We ran r2SCAN on r2SCAN+rVV10 geometries on an N atom (bonded to 3 H) of gaseous ammonia (NH3) (isolated molecule) and found that its ground-state partial charge on N from Bader analysis is -1.19 e and its q_Bader(N) with the core hole (hole charge included) is -1.20 e.
When C_N in aluminum nitride AlN (charge -1, atom: N with 4 Al at 1.87 to 1.92 Å, 3.1 Å from the defect) is calculated with DFT-r2SCAN, the ground-state q_Bader(N) is -2.41 e and the change in N Bader charge relative to the perfect crystal is -0.01 e.
When an N atom (in C6H18HfN3; bonded to 2 C and Hf, and to Ru of the surface) of the adsorbed product of the step Hf(NMe2)4 → Hf(NMe2)3* + NMe2* on Ru(0001), with a quarter layer of O in hcp hollows (2×2) (coverage 0.99 per nm²) is calculated with r2SCAN on r2SCAN+rVV10 geometries (remark: the product may have lower forms), the ground-state partial charge on N from Bader analysis is -1.21 e, the q_Bader(N) with the core hole (hole charge included) is -1.18 e and the Bader electron gain ΔN of the adsorbate in response to core ionization (overestimates the transferred charge) is 0.59.
We ran r2SCAN on r2SCAN+rVV10 geometries on an N atom (in F4H3MoN2; bonded to H, N and Mo) of the adsorbed product of the step N-MoF5* + N2H4 → N-MoF4(NHNH2)* + HF (earlier: MoF6 binds at N-H and loses F as HF) on β-Si3N4(0001) termination carrying 6.0 NH2 + 6.0 NH per nm² (surface coverage 0.67 nm⁻²) (remark: the product may have lower forms; less sure, as electrons probably drifted into a level that the hole pulls down) and found that its q_Bader(N) with the core hole (hole charge included) is -0.90 e and its Bader electron gain ΔN of the adsorbate in response to core ionization (overestimates the transferred charge) is 0.30.
We ran r2SCAN on r2SCAN+rVV10 geometries on a surface N atom (bonded to H and 3 Ga; level with the adsorbate-free surface's top heavy atom) beside reacted HF (split into F (on Ga) and H (on N)) on bare GaN (10-10) substrate (surface coverage 1.01 nm⁻²) (remark: other products may be lower) and found that its ground-state partial charge on N from Bader analysis is -1.50 e and its q_Bader(N) with the core hole (hole charge included) is -1.32 e.
When an N atom (bonded to 5 Ti at 2.05 to 2.18 Å; 3.4 Å from the defect's centre; in the electrode's outer plane) at Mg on Hf's site (3.1 Å into the amorphous HfO2 from the electrode's outer plane) in a stack of amorphous HfO2 capacitor with TiN(001) electrodes and 5.2 excess O atoms per nm² is calculated with DFT-r2SCAN (remark: one small model of the interface; the stack has a lower, rebuilt form), the Bader partial charge q of nitrogen (ground state) is -1.68 e.
When an N atom (bonded to 3 F, and to Ti of the surface) of intact adsorbed NF3 on bare TiN (100) substrate (surface coverage 0.86 nm⁻²) is calculated with r2SCAN on r2SCAN+rVV10 geometries (remark: at best metastable, as a reacted form is lower), the ground-state partial charge on N from Bader analysis is 0.79 e, the q_Bader(N) with the core hole (hole charge included) is 0.29 e and the Bader electron gain ΔN of the adsorbate in response to core ionization (overestimates the transferred charge) is 1.21.
We ran r2SCAN on r2SCAN+rVV10 geometries on an N atom (in C7H15N2, which has no bond to the surface; bonded to H and 2 C; donating an H bond to O; one of 2 alike) of reacted N,N'-dimethyl-2,4-pentanediimine (enamine) (turned into C7H15N2 (with H from the slab, with no bond to the surface)) on (101) surface of α-cristobalite SiO2 with a single-silanol density of 4.9 nm⁻² (surface coverage 0.61 nm⁻²) (remark: other products may be lower) and found that its ground-state partial charge on N from Bader analysis is -1.35 e, its q_Bader(N) with the core hole (hole charge included) is -1.26 e, its Bader electron gain ΔN of the adsorbate in response to core ionization (overestimates the transferred charge) is 0.09 and its CLS_max − CLS_min for N 1s over like atoms (initial state) is 0.31 eV.
When an N atom (in C6H16NSi; bonded to 2 C and Si) of reacted SiH3(NiPr2) (split into C6H16NSi (on O) and H (on Mo)) on Mo(110) with half a monolayer of O adsorbed at three-fold hollows in a (2×1) pattern (surface coverage 0.89 nm⁻²) is calculated with r2SCAN on r2SCAN+rVV10 geometries (remark: other products may be lower), the ground-state partial charge on N from Bader analysis is -1.56 e.
When an N atom (in C6H18N3Zr; bonded to 2 C and Zr) of reacted ZrCp(NMe2)3 (split into C6H18N3Zr (on Al and O) and C5H5 (on Al)) on clean (0001) face of Al2O3 in the alpha phase (surface coverage 0.73 nm⁻²) is calculated with r2SCAN on r2SCAN+rVV10 geometries (remark: other products may be lower), the ground-state partial charge on N from Bader analysis is -1.28 e, the q_Bader(N) with the core hole (hole charge included) is -1.19 e and the Bader electron gain ΔN of the adsorbate in response to core ionization (overestimates the transferred charge) is 0.20.
We ran r2SCAN on r2SCAN+rVV10 geometries on an N atom (in C9H24HfN3; bonded to 2 C and Hf; one of 3 alike) of the adsorbed product of the step O-H* + Hf(NEtMe)4 → O-Hf(NEtMe)3* + HNEtMe on Ge(100)(2×1) with 0.5 ML OH and 0.5 ML H paired on each dimer, with OH confined to one side of the row (surface coverage 0.78 nm⁻²) (remark: the product may have lower forms) and found that its ground-state partial charge on N from Bader analysis is -1.30 e, its q_Bader(N) with the core hole (hole charge included) is -1.20 e, its Bader electron gain ΔN of the adsorbate in response to core ionization (overestimates the transferred charge) is 0.14 and its CLS_max − CLS_min for N 1s over like atoms (initial state) is 0.26 eV.
We ran DFT-r2SCAN on N on Te's site at the coherent twin boundary on (111) in ZnTe (F-43m) (a rotation twin, charge -1) and found that its nitrogen Bader net charge at the nearest site to the fault plane is -1.45 e, its nearest-neighbour distance of N at the site closest to the fault plane is 1.984 Å, its net atomic charge of N from Bader analysis, far from the fault is -1.45 e and its distance between N and its closest neighboring atom, far from the fault is 1.983 Å.
We ran r2SCAN on r2SCAN+rVV10 geometries on a surface N atom (bonded to 5 Ta, and to Si of the adsorbate; 0.6 Å below the adsorbate-free surface's top heavy atom) beside intact adsorbed SiH4 on structurally distorted (100)-oriented cubic TaN with a bare surface (surface coverage 0.65 nm⁻²) (remark: the thin slab distorts; the surface is metastable, as it has a lower form; at best metastable, as a reacted form is lower) and found that its ground-state partial charge on N from Bader analysis is -2.02 e and its q_Bader(N) with the core hole (hole charge included) is -1.61 e.
When the Cl_S-N_S associate in tungstenite (WS2) (P6_3/mmc, hexagonal) (2H polytype, at the measured lattice, charge 0, atom: N with 3 W at 2.00 to 2.01 Å, part of the defect) is calculated with DFT-r2SCAN, the ground-state q_Bader(N) is -1.26 e.
We ran r2SCAN on r2SCAN+rVV10 geometries on an N atom (bonded to 3 C) of gaseous triethylamine (NEt3) (isolated molecular species) and found that its ground-state partial charge on N from Bader analysis is -1.11 e and its q_Bader(N) with the core hole (hole charge included) is -1.12 e.
We ran r2SCAN on r2SCAN+rVV10 geometries on an N atom (bonded to 3 Si of the surface) of adsorbed atomic N on bare CoSi2(111), ending in a Si-Co-Si trilayer (coverage 0.91 per nm²) (remark: a bond of the surface opens) and found that its ground-state partial charge on N from Bader analysis is -2.17 e, its q_Bader(N) with the core hole (hole charge included) is -1.74 e and its Bader electron gain ΔN of the adsorbate in response to core ionization (overestimates the transferred charge) is 0.57.
We ran r2SCAN on r2SCAN+rVV10 geometries on a surface N atom (bonded to H and Si, and to Si of the adsorbate; donating an H bond to N; level with the adsorbate-free surface's top heavy atom) beside the adsorbed product of the step N-H* + SiMe3(NMe2) → N-SiMe3* + HNMe2 on Si(100)(2×1) with 0.5 ML NH2 and 0.5 ML H paired on each dimer, with NH2 confined to one side of the row (surface coverage 0.85 nm⁻²) (remark: the product may have lower forms) and found that its ground-state partial charge on N from Bader analysis is -1.99 e and its q_Bader(N) with the core hole (hole charge included) is -1.61 e.
When an N atom (bonded to 2 C and Zr) of intact adsorbed ZrCp(NMe2)3 on pristine am-InGaZnO4 surface (surface coverage 0.86 nm⁻²) is calculated with r2SCAN on r2SCAN+rVV10 geometries (remark: one small patch, and a learned potential made the glass; at best metastable, as a reacted form is lower), the ground-state partial charge on N from Bader analysis is -1.27 e, the q_Bader(N) with the core hole (hole charge included) is -1.21 e and the Bader electron gain ΔN of the adsorbate in response to core ionization (overestimates the transferred charge) is 0.18.
We ran r2SCAN on r2SCAN+rVV10 geometries on an N atom (in C2H7NOZr; bonded to 2 C and Zr, and to Zr of the surface) of the adsorbed product of the step (O)2Zr(NMe2)2* + H2O → (O)2Zr(NMe2)(OH)* + HNMe2 (earlier: Zr(NMe2)4 binds at O-H and loses NMe2 as HNMe2, then the grafted group loses NMe2 as HNMe2 to another O-H) on hydroxyl-covered monoclinic ZrO2(-111) with a bridging OH density of 4.5 × 10¹⁴ cm⁻² (surface coverage 0.75 nm⁻²) (remark: the product may have lower forms) and found that its ground-state partial charge on N from Bader analysis is -1.28 e, its q_Bader(N) with the core hole (hole charge included) is -1.21 e and its Bader electron gain ΔN of the adsorbate in response to core ionization (overestimates the transferred charge) is 0.28.
When Mg on B's site in h-BN (P63/mmc) (at the measured lattice, charge -1) is calculated with DFT-r2SCAN, the average Bader charge of 3 N atoms 1.7 Å from the defect center is -2.20 e, the Bader charge of one B atom 2.5 Å from the defect center is 2.21 e, the average Bader charge of 5 B atoms 2.6 Å from the defect center is 2.21 e, the Bader charge of one N atom 2.8 Å from the defect center is -2.27 e, the average Bader charge of 2 N atoms 2.9 Å from the defect center is -2.22 e and the average Bader charge of 3 B atoms 3.2 Å from the defect center is 2.21 e.
When N_O in monoclinic Ga2O3 (charge +1, on the O site with 3 Ga at 1.84 to 1.94 Å, atom: N with 1 O at 1.56 Å and 3 Ga at 1.96 to 2.04 Å, part of the defect) is calculated with DFT-r2SCAN, the ground-state q_Bader(N) is -0.88 e.
We ran DFT-r2SCAN on an N atom (bonded to 6 Ti at 2.10 to 2.15 Å; 3.0 Å from the defect's centre; 2.2 Å into the electrode from the electrode's outer plane) at an N vacancy (4.3 Å into the electrode from the electrode's outer plane) in a stack of amorphous Al2O3 between TiN(001) electrodes with 5.2 more O per nm² (remark: one small model of the interface; the stack has a lower, rebuilt form) and found that its Bader partial charge q of nitrogen (ground state) is -1.85 e.
When an N atom (bonded to 2 C and Si, and to Si of the surface) of intact adsorbed SiH2(NMe2)2 on bare NiSi(010), in the setting Pnma, whose b is the shortest axis (coverage 0.89 per nm²) is calculated with r2SCAN on r2SCAN+rVV10 geometries (remark: the thin slab distorts; the surface is metastable, as it has a lower form), the ground-state partial charge on N from Bader analysis is -1.61 e, the q_Bader(N) with the core hole (hole charge included) is -1.40 e and the Bader electron gain ΔN of the adsorbate in response to core ionization (overestimates the transferred charge) is 0.51.
When an N atom (in C4H13NSi2; bonded to H and 2 Si, and to Ir of the surface) of reacted SiMe3(NHSiMe3) (split into C4H13NSi2 (on Ir) and 2 × CH3 (on Ir)) on clean Ir(111) surface (surface coverage 0.98 nm⁻²) is calculated with r2SCAN on r2SCAN+rVV10 geometries (remark: other products may be lower), the ground-state partial charge on N from Bader analysis is -1.79 e, the q_Bader(N) with the core hole (hole charge included) is -1.57 e and the Bader electron gain ΔN of the adsorbate in response to core ionization (overestimates the transferred charge) is 0.82.